Computed values

Compound & Symmetry & Theory & Longitudinal elastic wave velocity of the polycrystalline aggregate [km/s] & v_t (polycrystal) [km/s] & Debye temperature (T_D) derived from the elastic tensor [K] & measured \\
\hline
Ti2CH & P3m1 & r2SCAN, from the elastic constants & 8.50 & 4.98 & 745 & - \\
sodium antimonate & Fd-3m & r2SCAN, from the elastic constants & 7.09 & 4.18 & 578 & - \\
CsNbMoN4 & P63 & r2SCAN, from the elastic constants & 4.18 & 2.54 & 300 & - \\
polar orthorhombic zirconium oxide & - & r2SCAN, from the elastic constants & 7.62 & 4.22 & 620 & ZrO2 (phase not stated): longitudinal speed of sound 7020 m/s (ceramic, sample density 5.70 g/cm3), transverse speed of sound 3660 m/s (ceramic, sample density 5.70 g/cm3) \\
GeIr2Se2S & P21 & r2SCAN+rVV10, from the elastic constants & 5.49 & 3.20 & 408 & - \\
LiSi6As3 & Cc & r2SCAN, from the elastic constants & 6.44 & 3.75 & 448 & - \\
IrPS & Pmn21 & r2SCAN, from the elastic constants & 6.26 & 3.63 & 475 & - \\
NiAsP7 & C2/m & r2SCAN+rVV10, from the elastic constants & 5.76 & 3.54 & 434 & - \\
Nb2CaO4 & Pbcm & r2SCAN, from the elastic constants & 7.20 & 4.01 & 556 & - \\
NbS2Cl2 & C2/m & r2SCAN+rVV10, from the elastic constants & 3.98 & 2.31 & 243 & - \\
LaSrBr5 & P21/c & r2SCAN, from the elastic constants & 3.19 & 1.67 & 173 & - \\
Li8Ca3MgF16 & P4/nmm & r2SCAN, from the elastic constants & 6.76 & 3.88 & 588 & - \\